Computed values

gaseous NH2⁻, singlet, anion of: amino radical by ωB97X-D3(BJ) => r(N-H) (center to ligand) 1.028 Å, H–N–H valence angle 103 deg
formation of RhH(NH$_2$)Cl(CO) from RhCl(CO) and NH$_3$ by gas-phase oxidative addition by ωB97X-D3(BJ) => d(N–H) of the broken bond in the product 2.69 Å, MBO of the broken N–H bond in the product 0.04, length of the new rhodium–nitrogen bond in the reaction product 1.92 Å, Mayer bond order of the product's new rhodium–nitrogen bond 1.17, length of the new rhodium–hydrogen bond in the reaction product 1.51 Å, Mayer bond order of the product's new rhodium–hydrogen bond 0.95